La3N2Sn (Pmmn) by r²SCAN+rVV10 -> bulk modulus 57 GPa
CuMn2S2Se2 (F-43m) by DFT-r2SCAN -> bulk modulus 78 GPa
AgGa2Sc (Pnma) by DFT-r2SCAN -> bulk modulus 98 GPa
AsP (P21/m) by r²SCAN+rVV10 -> bulk modulus 28 GPa
NiSn2Zr6 (P-62m) by DFT-r2SCAN -> bulk modulus 117 GPa
Hf3C2Sb (P63/mmc) by DFT-r2SCAN -> bulk modulus 174 GPa
Cu5Mg4Sc (P4/mmm) by DFT-r2SCAN -> bulk modulus 78 GPa
F9O3Ru4 (P1) by DFT-r2SCAN -> bulk modulus 57 GPa
GeO5Sr3 (I4/mcm) by DFT-r2SCAN -> bulk modulus 88 GPa
Ti2N2F (I4/mmm) by DFT-r2SCAN -> bulk modulus 223 GPa
CaO6RuSc (P-31c) by DFT-r2SCAN -> bulk modulus 101 GPa
Cu2MnZn (Fm-3m) by DFT-r2SCAN -> bulk modulus 124 GPa